First-principles data

When cryolite-type Na₃ScF₆ is calculated with DFT-r2SCAN, the K/μ is 1.92, the longitudinal elastic wave velocity (vl) is 5.33 km/s, the transverse wave speed cT is 2.96 km/s, the average sound velocity is 3.29 km/s, the TD is 418 K and the κph,min is 1.1 W m-1 K-1. We ran DFT-r2SCAN on orthorhombic IrGa₂Al [Cmcm, #63] (remark: metallic, and in good metals electrons carry most of the heat) and found that its K/μ is 4.53, its longitudinal elastic wave velocity (vl) is 4.24 km/s, its transverse wave speed cT is 1.75 km/s, its average sound velocity is 1.98 km/s, its TD is 235 K and its κph,min is 0.68 W m-1 K-1. When triclinic C₁₃H₁₀BrNO [P1̄, #2] is calculated with r²SCAN+rVV10, the K/μ is 1.79, the longitudinal elastic wave velocity (vl) is 3.64 km/s, the transverse wave speed cT is 2.06 km/s, the average sound velocity is 2.29 km/s, the TD is 316 K and the κph,min is 0.93 W m-1 K-1. We ran DFT-r2SCAN on orthorhombic V₆WRu [Amm2, #38] (remark: metallic, and in good metals electrons carry most of the heat) and found that its K/μ is 4.08, its longitudinal elastic wave velocity (vl) is 5.76 km/s, its transverse wave speed cT is 2.48 km/s, its average sound velocity is 2.80 km/s, its TD is 350 K and its κph,min is 1.1 W m-1 K-1. When rhombohedral MoO₂ [R3m, #160] is calculated with r²SCAN+U+rVV10, the K/μ is 1.78, the longitudinal elastic wave velocity (vl) is 5.56 km/s, the transverse wave speed cT is 3.15 km/s, the average sound velocity is 3.50 km/s, the TD is 466 K and the κph,min is 1.3 W m-1 K-1. When monoclinic Bi₃Sb₂ [Cm, #8] is calculated with r²SCAN+rVV10 (remark: metallic, and in good metals electrons carry most of the heat), the K/μ is 1.82, the longitudinal elastic wave velocity (vl) is 2.72 km/s, the transverse wave speed cT is 1.53 km/s, the average sound velocity is 1.70 km/s, the TD is 157 K and the κph,min is 0.31 W m-1 K-1. We ran DFT-r2SCAN on orthorhombic Pd₃Pt₂Al [Cmmm, #65] (remark: metallic, and in good metals electrons carry most of the heat) and found that its K/μ is 3.27, its longitudinal elastic wave velocity (vl) is 4.64 km/s, its transverse wave speed cT is 2.16 km/s, its average sound velocity is 2.44 km/s, its TD is 296 K and its κph,min is 0.83 W m-1 K-1. We ran DFT-r2SCAN on monoclinic Ti₂Ta₂Mo₃ [C2/m, #12] (remark: metallic, and in good metals electrons carry most of the heat) and found that its K/μ is 2.98, its longitudinal elastic wave velocity (vl) is 5.19 km/s, its transverse wave speed cT is 2.50 km/s, its average sound velocity is 2.81 km/s, its TD is 329 K and its κph,min is 0.88 W m-1 K-1. We ran DFT-r2SCAN on cubic LaRhF₆ [Fm3̄m, #225] and found that its K/μ is 2.91, its longitudinal elastic wave velocity (vl) is 5.71 km/s, its transverse wave speed cT is 2.77 km/s, its average sound velocity is 3.11 km/s, its TD is 343 K and its κph,min is 0.86 W m-1 K-1. When orthorhombic GeRuS [Pmn2₁, #31] is calculated with DFT-r2SCAN, the K/μ is 1.43, the longitudinal elastic wave velocity (vl) is 6.41 km/s, the transverse wave speed cT is 3.86 km/s, the average sound velocity is 4.27 km/s, the TD is 505 K and the κph,min is 1.2 W m-1 K-1. When La6BO6N3 [Cmcm] is calculated with DFT-r2SCAN, the K/μ is 2.36, the longitudinal elastic wave velocity (vl) is 5.74 km/s, the transverse wave speed cT is 2.99 km/s, the average sound velocity is 3.34 km/s, the TD is 397 K and the κph,min is 1.0 W m-1 K-1. We ran DFT-r2SCAN on LaAg(SO4)2 [P-3m1] and found that its K/μ is 5.84, its longitudinal elastic wave velocity (vl) is 4.39 km/s, its transverse wave speed cT is 1.64 km/s, its average sound velocity is 1.86 km/s, its TD is 224 K and its κph,min is 0.70 W m-1 K-1. We ran DFT-r2SCAN on monoclinic SrTiGeO₅ [C2/c, #15] and found that its K/μ is 2.56, its longitudinal elastic wave velocity (vl) is 6.40 km/s, its transverse wave speed cT is 3.24 km/s, its average sound velocity is 3.63 km/s, its TD is 463 K and its κph,min is 1.3 W m-1 K-1. We ran r²SCAN+rVV10 on CuC4N10H10Cl2 [P-1] and found that its K/μ is 1.70, its longitudinal elastic wave velocity (vl) is 4.21 km/s, its transverse wave speed cT is 2.42 km/s, its average sound velocity is 2.69 km/s, its TD is 373 K and its κph,min is 1.1 W m-1 K-1. We ran DFT-r2SCAN on cubic Nb₃Fe [Pm3̄n, #223] (remark: metallic, and in good metals electrons carry most of the heat) and found that its K/μ is 2.31, its longitudinal elastic wave velocity (vl) is 5.70 km/s, its transverse wave speed cT is 2.99 km/s, its average sound velocity is 3.34 km/s, its TD is 390 K and its κph,min is 1.0 W m-1 K-1. When In3PO4 [P63] is calculated with DFT-r2SCAN, the K/μ is 1.15, the longitudinal elastic wave velocity (vl) is 2.83 km/s, the transverse wave speed cT is 1.80 km/s, the average sound velocity is 1.98 km/s, the TD is 224 K and the κph,min is 0.52 W m-1 K-1. We ran DFT-r2SCAN on orthorhombic V₆CrGe [Amm2, #38] (remark: metallic, and in good metals electrons carry most of the heat) and found that its K/μ is 3.34, its longitudinal elastic wave velocity (vl) is 6.42 km/s, its transverse wave speed cT is 2.97 km/s, its average sound velocity is 3.35 km/s, its TD is 424 K and its κph,min is 1.2 W m-1 K-1. We ran DFT-r2SCAN on tetragonal CaCoGe₃ [I4mm, #107] (remark: metallic, and in good metals electrons carry most of the heat) and found that its K/μ is 2.25, its longitudinal elastic wave velocity (vl) is 4.98 km/s, its transverse wave speed cT is 2.63 km/s, its average sound velocity is 2.94 km/s, its TD is 335 K and its κph,min is 0.83 W m-1 K-1. When cubic SrCaAuBi [F4̄3m, #216] is calculated with r²SCAN+rVV10, the K/μ is 2.00, the longitudinal elastic wave velocity (vl) is 3.10 km/s, the transverse wave speed cT is 1.70 km/s, the average sound velocity is 1.89 km/s, the TD is 184 K and the κph,min is 0.38 W m-1 K-1. We ran r²SCAN+U on tetragonal Sr₂TaVO₆ [I4/m, #87] and found that its K/μ is 1.77, its longitudinal elastic wave velocity (vl) is 6.72 km/s, its transverse wave speed cT is 3.81 km/s, its average sound velocity is 4.24 km/s, its TD is 544 K and its κph,min is 1.5 W m-1 K-1. When tetragonal Hf₃Ru₂Cu [P4/mmm, #123] is calculated with DFT-r2SCAN (remark: metallic, and in good metals electrons carry most of the heat), the K/μ is 2.12, the longitudinal elastic wave velocity (vl) is 4.71 km/s, the transverse wave speed cT is 2.54 km/s, the average sound velocity is 2.83 km/s, the TD is 329 K and the κph,min is 0.83 W m-1 K-1. When rhombohedral CaFe₂Ti₂(PO₄)₆ [R3, #146] is calculated with r²SCAN+U, the K/μ is 1.18, the longitudinal elastic wave velocity (vl) is 6.45 km/s, the transverse wave speed cT is 4.07 km/s, the average sound velocity is 4.48 km/s, the TD is 574 K and the κph,min is 1.5 W m-1 K-1. We ran DFT-r2SCAN on orthorhombic Sc₅MgAl₆ [Immm, #71] (remark: metallic, and in good metals electrons carry most of the heat) and found that its K/μ is 1.88, its longitudinal elastic wave velocity (vl) is 6.66 km/s, its transverse wave speed cT is 3.72 km/s, its average sound velocity is 4.14 km/s, its TD is 462 K and its κph,min is 1.1 W m-1 K-1. We ran r²SCAN+rVV10 on La4YSe5 [I4/mmm] (remark: metallic, and in good metals electrons carry most of the heat) and found that its K/μ is 2.26, its longitudinal elastic wave velocity (vl) is 4.41 km/s, its transverse wave speed cT is 2.33 km/s, its average sound velocity is 2.60 km/s, its TD is 257 K and its κph,min is 0.56 W m-1 K-1. Experimentally, Ni3Al (Pm-3m) has a Debye temperature of 360 K (X-ray diffraction). When γ′-Ni3Al [Pm-3m] is calculated with DFT-r2SCAN (remark: metallic, and in good metals electrons carry most of the heat), the K/μ is 1.99, the longitudinal elastic wave velocity (vl) is 6.63 km/s, the transverse wave speed cT is 3.64 km/s, the average sound velocity is 4.05 km/s, the TD is 543 K and the κph,min is 1.6 W m-1 K-1. When SrNdCuS3 [Pnma] is calculated with DFT-r2SCAN, the K/μ is 1.70, the longitudinal elastic wave velocity (vl) is 4.59 km/s, the transverse wave speed cT is 2.64 km/s, the average sound velocity is 2.93 km/s, the TD is 306 K and the κph,min is 0.68 W m-1 K-1. When SrSO3 [Pnma] is calculated with DFT-r2SCAN, the K/μ is 1.76, the longitudinal elastic wave velocity (vl) is 5.28 km/s, the transverse wave speed cT is 3.00 km/s, the average sound velocity is 3.34 km/s, the TD is 411 K and the κph,min is 1.1 W m-1 K-1. When monoclinic Ba₅Nb₅O₁₄ [P2/m, #10] is calculated with DFT-r2SCAN (remark: metallic, and in good metals electrons carry most of the heat), the K/μ is 1.77, the longitudinal elastic wave velocity (vl) is 6.48 km/s, the transverse wave speed cT is 3.68 km/s, the average sound velocity is 4.09 km/s, the TD is 502 K and the κph,min is 1.3 W m-1 K-1. When orthorhombic Au₃SnBi₂ [Cmcm, #63] is calculated with r²SCAN+rVV10 (remark: metallic, and in good metals electrons carry most of the heat), the K/μ is 4.48, the longitudinal elastic wave velocity (vl) is 3.04 km/s, the transverse wave speed cT is 1.26 km/s, the average sound velocity is 1.43 km/s, the TD is 147 K and the κph,min is 0.37 W m-1 K-1. When Mg14ZnVO16 [P4/mmm] is calculated with r²SCAN+U, the K/μ is 1.32, the longitudinal elastic wave velocity (vl) is 9.31 km/s, the transverse wave speed cT is 5.72 km/s, the average sound velocity is 6.31 km/s, the TD is 891 K and the κph,min is 2.6 W m-1 K-1. When CrFe2GaN [C2/m] is calculated with DFT-r2SCAN (remark: metallic, and in good metals electrons carry most of the heat), the K/μ is 1.72, the longitudinal elastic wave velocity (vl) is 5.92 km/s, the transverse wave speed cT is 3.39 km/s, the average sound velocity is 3.77 km/s, the TD is 495 K and the κph,min is 1.4 W m-1 K-1. When triclinic C₁₂H₁₀O₂ [P1̄, #2] is calculated with r²SCAN+rVV10, the K/μ is 2.03, the longitudinal elastic wave velocity (vl) is 3.98 km/s, the transverse wave speed cT is 2.17 km/s, the average sound velocity is 2.42 km/s, the TD is 352 K and the κph,min is 1.1 W m-1 K-1.